Relaxed structures from a DFT study of the aqueous cleavage of the Si-Si bond of SiF3-SiH2SiH3 (a cluster model of silicon) by F⁻; 3 further explicit waters

They can include metastable forms and fragments. Learned potentials proposed many of the starting structures.

The reactants' complex (4 F, 11 H, 3 O and 3 Si atoms, charge -1, singlet), relaxed in B3LYP-D4 in a continuum of water:
21
pbc="F F F"
F -1.702 0.842 -2.626
Si -0.87 0.897 -1.238
F -0.157 2.354 -1.45
F -1.924 1.288 -0.084
Si 0.882 -0.617 -1.045
Si 2.954 0.481 -1.139
F -2.272 -1.918 1.403
O -2.041 -1.246 -0.993
O 0.555 1.331 1.464
O -1.173 -0.212 2.916
H 0.731 -1.441 0.176
H 0.79 -1.513 -2.231
H 4.056 -0.515 -1.235
H 3.005 1.345 -2.347
H 3.194 1.327 0.058
H -2.158 -1.525 -0.017
H -2.939 -1.128 -1.338
H 1.452 1.115 1.755
H -0.034 0.752 2.011
H -1.605 -0.914 2.328
H -0.746 -0.703 3.633

The products' complex (4 F, 11 H, 3 O and 3 Si atoms, charge -1, singlet), relaxed in B3LYP-D4 in a continuum of water:
21
pbc="F F F"
F -1.431 -1.593 3.341
Si -1.208 -0.626 2.033
F -2.39 -0.645 0.896
F -2.017 0.621 2.838
Si -0.293 2.572 -0.738
Si -0.559 0.692 -2.115
F -0.492 -1.978 1.236
O 2.381 -0.405 0.45
O 1.334 -2.726 -0.633
O 0.137 0.303 1.875
H -1.352 2.644 0.299
H -0.396 3.792 -1.587
H 0.494 0.695 -3.167
H -1.885 0.748 -2.789
H -0.465 -0.579 -1.363
H 2.506 0.284 -0.22
H 2.124 -1.212 -0.056
H 0.991 -2.593 -1.53
H 0.574 -2.531 -0.045
H 0.904 -0.044 1.361
H 1.041 2.581 -0.087

An intermediate (4 F, 11 H, 3 O and 3 Si atoms, charge -1, singlet), relaxed in B3LYP-D4 in a continuum of water:
21
pbc="F F F"
F 1.551 2.372 1.088
Si -0.036 1.954 1.139
F -0.482 3.521 0.641
F -0.71 2.202 2.614
Si -1.117 1.02 -0.72
Si 0.38 1.144 -2.526
F 0.458 0.358 1.685
O 1.848 -1.571 0.274
O -1.239 -1.788 2.426
O -0.366 -3.213 0.142
H -2.339 1.79 -1.076
H -1.505 -0.402 -0.525
H 0.779 2.557 -2.766
H -0.211 0.608 -3.781
H 1.612 0.363 -2.226
H 2.132 -1.186 -0.569
H 1.444 -0.827 0.765
H -0.712 -0.982 2.274
H -1.016 -2.349 1.651
H 0.446 -2.652 0.087
H -0.918 -2.919 -0.599

An intermediate (4 F, 11 H, 3 O and 3 Si atoms, charge -1, singlet), relaxed in B3LYP-D4 in a continuum of water:
21
pbc="F F F"
F -1.414 -1.011 2.81
Si -1.286 0.038 1.485
F -2.902 -0.197 1.037
F -1.656 1.346 2.523
Si -0.849 1.553 -0.313
Si -0.814 0.531 -2.427
F -0.766 -1.325 0.534
O 2.561 -0.002 0.358
O 1.471 -2.283 -0.645
O 0.614 0.223 2.111
H -1.909 2.608 -0.401
H 0.432 2.323 -0.216
H -0.807 1.501 -3.562
H -2.008 -0.34 -2.622
H 0.385 -0.337 -2.606
H 2.542 0.707 -0.303
H 2.277 -0.82 -0.124
H 1.337 -2.252 -1.605
H 0.611 -2.002 -0.263
H 1.355 0.16 1.427
H 0.827 -0.424 2.804

An intermediate (4 F, 11 H, 3 O and 3 Si atoms, charge -1, singlet), relaxed in B3LYP-D4 in a continuum of water:
21
pbc="F F F"
F -3.087 0.384 -2.435
Si -1.606 0.375 -3.216
F -1.986 -1.017 -3.971
F -0.086 0.367 -3.914
Si 1.303 0.375 2.102
Si 2.019 -1.536 3.292
F -1.977 1.764 -3.983
O -2.024 0.424 0.571
O 1.544 0.41 -1.166
O -0.851 0.379 -1.692
H -0.157 0.308 2.566
H 1.756 1.43 3.099
H 3.508 -1.697 3.24
H 1.483 -2.796 2.682
H 1.686 -1.657 4.75
H -1.316 0.387 1.248
H -1.373 0.383 -0.805
H 1.953 1.246 -1.446
H 1.555 0.432 -0.145
H -2.57 -0.362 0.734
H 0.226 0.402 -1.512

An intermediate (4 F, 11 H, 3 O and 3 Si atoms, charge -1, singlet), relaxed in B3LYP-D4 in a continuum of water:
21
pbc="F F F"
F -1.795 -0.072 2.812
Si -1.825 1.101 1.607
F -2.263 2.23 2.706
F -3.036 0.3 0.855
Si -0.244 -0.847 -2.15
Si 0.791 1.274 -2.278
F -1.849 2.273 0.391
O -0.208 0.78 1.301
O 1.128 -2.739 0.129
O 1.163 -1.215 2.06
H -1.671 -0.357 -1.95
H -0.319 -1.089 -3.652
H 2.186 1.183 -2.818
H 0.154 2.376 -3.07
H 0.987 1.896 -0.923
H 0.615 -0.386 1.779
H 0.197 1.269 0.563
H 0.705 -2.201 -0.636
H 2.023 -2.96 -0.178
H 1.19 -1.899 1.206
H 2.071 -0.917 2.246

A reactant or product on its own (3 F, 5 H and 3 Si atoms, singlet), relaxed in B3LYP-D4 in a continuum of water:
11
pbc="F F F"
F 1.133 -1.491 1.855
Si 0.389 -1.768 0.461
F -1.086 -2.248 0.869
F 1.097 -3.078 -0.134
Si 0.393 0.081 -0.953
Si -0.69 1.845 0.158
H -0.31 -0.342 -2.189
H 1.82 0.372 -1.241
H 0.03 2.136 1.423
H -2.086 1.442 0.46
H -0.69 3.05 -0.709
